| Formula | Space group | Case | Method | Remark | Result |
|---|---|---|---|---|---|
| atomic H adsorbed on Mo(110) precovered with 1.1 PhMe per nm² | - | slab cell with a surface area of 1.75 nm² | optB88-vdW//rev-vdW-DF2 | the same calculation in rev-vdW-DF2 missed its lab check on clean surfaces; the clean surface's cell may differ in width | weakening of adsorption relative to the clean surface (positive if weaker) -0.01 eV |
| Pca2₁ ZrO$_{2}$ with La on 6.25% and Nb on 6.25% of the cation sites | - | (001)-oriented film at -2% epitaxial strain, biaxial, one Zr$_{28}$La$_{2}$Nb$_{2}$O$_{64}$ special quasirandom structure, uniform switching through the t-phase | HSE06 on r²SCAN+rVV10 geometries | not checked against measurements | energy barrier to polarisation reversal, ΔE$_{b}$ 23.2 meV per formula unit |
| fluorinated Al$_{2}$O$_{3}$(0001) (α phase) with bridging F at 15.3 per nm² | - | recoil ejection of F from the surface, F recoil of 9.549 eV, one trajectory, polar 25° from the outward normal, azimuth random among open directions, F outermost with 2 bonds to surface Al atoms, 1.37 nm² cell, 0 K | r²SCAN molecular dynamics | - | atomic-sphere-projected spin magnetic moment of the fluorine at 67.68 fs into the trajectory 0.47 Bohr magnetons |
| aluminum nitride (AlN) | - | carbon at the nitrogen position adjacent to magnesium at the aluminum position (C$_{\mathrm{N}}$–Mg$_{\mathrm{Al}}$), charge 0, spin 1, about Cs symmetry, nucleus: N with 4 Al at 1.89 to 1.90 Å, 2.94 Å from the atom with the most spin | PBEsol on HSE06 geometries | the ground state is unsure | ¹⁴N Fermi contact hyperfine constant 1.98 MHz; dipolar hyperfine coupling T of ¹⁴N (A∥ = A$_{iso}$ + 2T) 1.33 MHz; e²Qq/h (¹⁴N) 0.16 MHz; site spin magnetisation (Voronoi-cell integration) 0.048 electrons |
| magnesium oxide (MgO) | - | fluorine at the oxygen position adjacent to hydrogen at an interstitial site (F$_{\mathrm{O}}$–H$_{\mathrm{i}}$), charge +1, spin 1/2, about C3v symmetry, nucleus: O with 1 H at 1.92 Å and 6 Mg at 2.08 to 2.16 Å, 1.92 Å from the atom with the most spin, mean of 3 alike | HSE06 | this charge is never the stable one | ¹⁷O hyperfine coupling (A$_{xx}$ + A$_{yy}$ + A$_{zz}$)/3 -78.0 MHz; A$_{dip}$(¹⁷O) (A∥ = A$_{iso}$ + 2A_dip) -22.0 MHz; eQV_zz/h at the ¹⁷O nucleus -0.99 MHz; asymmetry of the EFG tensor 0.37; site spin magnetisation (Voronoi-cell integration) 0.130 electrons; PAW-sphere s spin population of the atom 0.010 electrons |
| interstitial H in a non-crystalline In-Ga-Zn mixed oxide (In:Ga:Zn = 1:1:2 by moles of metal) | - | 162-atom model no. 4 | HSE06 + transition-state theory with r²SCAN prefactors | a learned potential made the glass; the activation energy is too high, to judge by measurements | log10(D [cm²/s]) (q = +1, T = 100 °C) -20.8; log10(D [cm²/s]) (q = +1, T = 200 °C) -16.7; log10(D [cm²/s]) (q = +1, T = 300 °C) -14.1; log10(D [cm²/s]) (q = +1, T = 400 °C) -12.2 |
| reaction Ir(cod)(Cp)* → Ir(cyclo[CCHCHCHCH])(cod)* + H* on Ir(211) precovered with 1.6 (Cp) per nm² | - | 1.82 nm² cell, cod: 1,5-cyclooctadiene | RPBE//rev-vdW-DF2 | an adsorbate's ring lies on the surface, and has nearly left its metal; the barrier may be far too high, as the path may not begin at the reactant's lowest pose; the reactant is unbound in this method, so this means little | reaction barrier measured from the adsorbed reactant 1.00 eV |
| model 2 of the a-HfO$_{2}$/a-SiO$_{2}$ interface with a nearby O vacancy and added N | - | 1.0 Å deep in a-HfO$_{2}$, measured from interface 1 | HISS | one site in one model; a metastable level in HSE06; the same calculation in HSE06 missed its lab check | +2/+1 trap level above the valence band edge of amorphous HfO$_{2}$ 3.03 eV; +1/0 trap level above the valence band edge of amorphous HfO$_{2}$ 1.83 eV |
| Rh(CH$_{2}$CHCH$_{2}$)(CO)$_{2}$ on the Al/Rh-terminated (110) surface of RhAl at an initial CH$_{2}$CHCH$_{2}$ coverage of 2.0 nm⁻² | - | slab cell with a surface area of 1.01 nm² | RPBE//rev-vdW-DF2 | the same calculation in rev-vdW-DF2 missed its lab check on clean surfaces | binding energy to the surface (negative if bound) -0.71 eV; weakening of adsorption relative to the clean surface (positive if weaker) 0.76 eV |
| monoclinic HfO2 | P21/c | C on O's site next to interstitial Cu, charge 0, spin 1/2, on the O site with 4 Hf at a mean 2.20 Å, about C1 symmetry, nucleus: Hf with 6 O at 2.04 to 2.31 Å and 1 C at 2.21 Å, 2.21 Å from the atom with the most spin | DD-PBE0 on HSE06 geometries | - | site spin magnetisation (Voronoi-cell integration) 0.009 electrons |
| H2 adsorbed on Rh(211) precovered with 2.2 acac per nm² | - | 1.78 nm² cell, acac: acetylacetonate | rev-vdW-DF2 | this method missed its lab check on clean surfaces; it may split as it lands | binding energy to the surface (negative if bound) -0.21 eV |
| solid Fe(tmeda)(C6H14N3)2 (C6H14N3 has SMILES CC[N-]N=NC(C)(C)C) | - | molecular crystal, space group Pna21, 4 formula units per primitive cell, an ordered model of a disordered crystal | r²SCAN+rVV10//rev-vdW-DF2 | the same calculation in rev-vdW-DF2 missed its lab check on differences between like compounds | energy of sublimation in the static-lattice approximation 135.2 kJ mol⁻¹; enthalpy of sublimation at 298 K, estimated as the static sublimation energy minus 2RT 130.2 kJ mol⁻¹ |
| a single Zr adatom at an A step (with a square microfacet) of Re(0001) | - | - | transition-state theory on r²SCAN+rVV10 | this method missed its lab check on barriers; only a scale, as the barrier is under 3 kT | intralayer hop rate per path on the terrace, 250 °C 1.1e+11 s⁻¹; intralayer hop rate per path on the terrace, 400 °C 2e+11 s⁻¹ |
| Ru(TMM)(CO)$_{3}$/O$_{2}$ thermal ALD of Ru on Ru(10$\bar{1}$1) with an added H$_{2}$ step after each O$_{2}$ pulse | - | doses: 10 Pa for 2 s then 100 Pa for 10 s then 100 Pa for 10 s, with 5 s purges, tmm: trimethylenemethane | a mean-field microkinetic model on rev-vdW-DF2 (worse than guessing on published processes) | this model missed its lab check; the model has no sink for the precursor's carbon, so any that stays limits growth; no sign that the precursor is stable; saturation is unsure, as dense layers rebuild the surface; the precursor may go on decomposing, so the real window may end far lower; the film may be impure | T$_{max}$ of the ALD window (temperature scan from 50 to 400 °C) 400 °C |
| CF2 adsorbed on bare tetragonal W2N(001), of the β-Mo2N type | - | coverage 0.68 per nm², reacted: split into CF (on W) and F (on W), 1 C-F bond opened | rev-vdW-DF2 | the same calculation in r2SCAN+rVV10 missed its lab check; the surface is metastable, as it has a lower form; other products may be lower | E$_{ads}$ for reactive adsorption from the gas phase (negative if exothermic) -4.98 eV |
| otherwise H-passivated Ge(001)-2×1 surface | - | reaction SiH3Cl(g) → SiH3* + Cl* (dissociative adsorption; SiH3 goes to the Ge atom and Cl to the Sn atom) at the two atoms of one dimer (bare Ge and bare Sn), in-plane supercell area 2.56 nm² | rev-vdW-DF2//r²SCAN+rVV10 | not checked against measurements | binding energy before reaction (negative if bound) -0.43 eV; overall reaction energy, from the separated reactants to the product -1.11 eV |
| splitting of adsorbed MoO$_{2}$Br$_{2}$ into adsorbed MoO$_{2}$Br and one Br adatom on the Si-terminated (112) face of tetragonal MoSi$_{2}$ precovered with bromine at an areal density of 6.5 atoms/nm² | - | slab cell with a surface area of 1.24 nm² | harmonic transition-state theory on optB88-vdW//rev-vdW-DF2 | the same calculation in rev-vdW-DF2 missed its lab check on clean surfaces' barriers; the layer has a lower arrangement that the search missed; the surface itself rearranges; no saddle, and the path may rise further; may be too fast, as any rise to the separated fragments isn't counted | common logarithm of the reaction probability per surface collision from the gas phase at 300 °C, layer blocking not included 0.0 |
| α-cristobalite SiO2(101) with 4.9 single silanols per nm² | - | band of the O-H stretch of weakly hydrogen-bonded OH bonded to Si (2 modes per cell) at the reacting site before the step O-HfCl3* + HCOOH → O-HfCl2(O2CH)* + HCl (earlier: HfCl4 binds at O-H and loses Cl as HCl), 1.6 nm² cell | PBEsol | not checked against measurements; rough, from few k-points | IR band intensity per simulation cell (sum over both field directions parallel to the surface) 640 km/mol |
| VN(001)/w-Al$_{0.67}$Sc$_{0.33}$N(0001)/VN(001) heterostructure under short-circuit boundary conditions | - | film thickness 8 cation planes, less abundant cation ordered in zigzag chains, rock-salt-structured VN strained in-plane to match the film, atomically sharp interfaces, single-domain state | PBEsol with a finer k-mesh on r²SCAN+rVV10 geometries | the same calculation in HSE06 missed its lab check; sensitive to spin | E$_{C}$ − E$_{F}$ at the interface that the polarisation points away from 1.15 eV; n-type SBH (polarization into the interface) 0.47 eV; p-type Schottky barrier with polarisation pointing away from the interface 1.38 eV; p-type Schottky barrier with polarisation pointing towards the interface 2.06 eV |
| bare β-Mo2N(001) | - | etch step CH3F(g) → CH3 (on 1 Mo) + F (on 1 Mo) (CH3F breaking its C-F bond), 1.44 nm² cell | r²SCAN+rVV10 | not checked against measurements; r2SCAN+rVV10's magnetism here may be an artefact; the surface is metastable, as it has a lower form | reaction energy ΔE$_{r}$ from the isolated reactants to the product -2.51 eV |
| e + Mn(CF3)(CO)5 → CF3 + Mn(CO)5+ + 2e (dissociative ionization, gas phase) | - | - | r²SCAN-D4//ωB97X-D3(BJ) | not checked against measurements | thermodynamic threshold (T = 0 K) 10.13 eV |
| gaseous TaCl3(NMe2) | - | name: trichloro(dimethylamido)tantalum | binary-encounter-Bethe (BEB) theory on G0W0 levels//ωB97X-D3(BJ) | not checked against measurements | total electron impact ionisation cross-section at 8 eV 0.158 Å²; total electron impact ionisation cross-section at 10 eV 0.463 Å²; total electron impact ionisation cross-section at 12 eV 1.03 Å²; total electron impact ionisation cross-section at 15 eV 3.97 Å²; total electron impact ionisation cross-section at 20 eV 9.55 Å²; total electron impact ionisation cross-section at 30 eV 17.0 Å² |
| titanium monosilicide (TiSi) | Pnma | vacancy-mediated antimony diffusion, on the Si site, paired with a V_Si, axes b < c < a | RPBE on r²SCAN geometries | not checked against measurements; activation energies built on it missed their lab check | migration energy along [010] 3.61 eV; upper bound on the migration barrier for three-dimensional diffusion 3.85 eV; peak energy of the highest impurity–vacancy exchange step, measured from the most strongly bound impurity–vacancy pair 0.42 eV |
| monoclinic (P21/c) HfO2 with Gd on 6.25% of the cation sites and compensating vacancies on 1.56% of the O sites | - | clamped to the polar phase's (001) plane at +1% biaxial strain, in its own lowest orientation, one quasi-random Hf30Gd2O63 cell | r²SCAN | not checked against measurements | energy difference from the polar Pca2_1 film, E − E$_{film}$(Pca2_1) -40.7 meV per formula unit |
| aq. H$_{2}$O$_{2}$ oxidation of Ga(OH)$_{2}$(H$_{2}$O)-PH$_{2}$ (Ga-P bond, GaP cluster model) | - | explicit solvation by 2 extra waters, 1 molar etchant, oxidation in more than one elementary step | ωB97M-V/C-PCM//B3LYP-D4 | this method missed its lab check; probably too high, as this functional overestimates saddles with a long O-O bond; the metal has fewer neighbors than in many solids, so may react far more easily than its film; the metal may hold too few waters; ωB97M-V's barriers on metals are below measured ones | effective activation Gibbs energy at 25 °C (maximum rise above the lowest preceding minimum, reactants included) 88.0 kJ mol⁻¹; log₁₀(k$_{TST}$/s⁻¹) per bond (25 °C, [etchant] = 1 M) -2.6 |
| HfZrO4 | Pc | C on O's site next to Mg on Hf's site, polar orthorhombic phase, Hf and Zr in alternate (001) planes, charge +1, spin 1/2, on the O site with 2 Hf and 1 Zr at a mean 2.11 Å, about C1 symmetry, nucleus: Mg with 6 O at 1.95 to 2.31 Å and 1 C at 2.23 Å, part of the defect, 2.23 Å from the atom with the most spin | HSE06 | this charge is never the stable one; the isotropic part lacks core polarization | smallest-magnitude principal value of the ²⁵Mg hyperfine tensor -0.14 MHz; principal value of A(²⁵Mg) with the second-largest magnitude 1.68 MHz; largest-magnitude principal value of the ²⁵Mg hyperfine tensor 1.82 MHz |
| β-Si$_{3}$N$_{4}$(0001) (NH$_{2}$: 6.0/nm², NH: 6.0/nm²) | - | reaction N-AlMe(OiPr)* + N2H4 → N-Al(OiPr)(NHNH2)* + CH4 (co-reactant's ligand exchange; following N-H* + AlMe2(OiPr) → N-AlMe(OiPr)* + CH4; the grafted Al is bonded to one N and two NH2 of the surface), A$_{cell}$ = 1.50 nm² | r²SCAN+rVV10 | - | top of the slab's occupied states referenced to vacuum before the step -4.58 eV; vacuum-referenced LUMO level of the slab prior to the reaction -0.76 eV; energy of the slab's highest occupied state with respect to vacuum after reaction and desorption of any gaseous byproduct -4.27 eV; position of the reacted slab's lowest empty electronic state relative to E$_{vac}$ after release of any product gas -0.59 eV |
| amorphous oxide of In and Ga in the atomic ratio 3:1 | - | In atom (bonded to 4 O; 3.94 Å from the defect) at an O vacancy with one H 3.2 Å away (charge -1; as H on metal; the missing O was bonded to 4 In; the metals nearest to the vacant site are In at 1.8 Å, In at 1.8 Å, In at 2.4 Å, In at 3.8 Å and In at 3.8 Å) | HSE06 on r²SCAN geometries | such values missed their lab check, which had only other elements; a learned potential made the glass; metals trap two of the electrons, and in HSE06 such forms are almost never as stable as charge +1 | ¹¹⁵In C_Q -193 MHz |
| interstitial Cu diffusion along the (11$\bar{2}$2) twin boundary in WC-type TaN | - | - | PBEsol | not checked against measurements; a path might leave an antisite behind | lowest-direction migration energy relative to bulk -3.69 eV; migration barrier in the easiest direction minus the bulk's, plus the segregation energy -11.20 eV |
| gaseous AlMe2(SMe) | - | name: (methanethiolato)dimethylaluminium | binary-encounter-Bethe (BEB) theory on G0W0 levels//ωB97X-D3(BJ) | not checked against measurements | total electron impact ionisation cross-section at 10 eV 0.171 Å²; total electron impact ionisation cross-section at 12 eV 1.15 Å²; total electron impact ionisation cross-section at 15 eV 3.21 Å²; total electron impact ionisation cross-section at 20 eV 7.44 Å²; total electron impact ionisation cross-section at 30 eV 13.0 Å²; total electron impact ionisation cross-section at 50 eV 16.7 Å² |
| clean GaN(10-10), strained by +1.5% in its plane | - | reaction NH3(g) → NH2* + H* (dissociative adsorption; NH2 goes to the Ga atom and H to the N atom) at two bonded surface atoms (bare Ga and bare N), 1.35 nm² cell | r²SCAN+rVV10 | - | N-Ga internuclear distance across the new bond in the optimized product structure 1.86 Å; H-N internuclear distance across the new bond in the optimized product structure 1.02 Å |
| adsorbate-free Al(111) surface | - | ordered monolayer of the carboxylic acid C5H10O2 (R-COOH → RCOO* + ½ H2, R = butyl) | rev-vdW-DF2 | not checked against measurements; a thicker slab binds a little more weakly; a small difference, which magnifies errors | grafting energy per additional molecule between grafting densities of 3.63 and 4.15 nm⁻² (negative = favourable) -1.7 eV; grafting energy per additional molecule between grafting densities of 4.15 and 4.84 nm⁻² (negative = favourable) -2.0 eV |